Simulation summary

According to DFT-r2SCAN, migration of the Si(Zr)–Vac(Zr) pair in monoclinic ZrO2 [P21/c] (path: the lowest for long-range travel within one plane, charge -4) (remark: a rival form or path lies close; it may have changed its form; not checked against measurements) has a diffusion barrier at -2% equibiaxial strain in the (001) plane of 4.176 eV.
According to DFT-r2SCAN, Mg hopping between interstitial positions in o-HfO2 [Pca21] (path: the lowest for long-range travel along one line, charge +2) (remark: it may have changed its form; not checked against measurements) has a diffusion barrier at -2% equibiaxial strain in the (001) plane of 2.232 eV.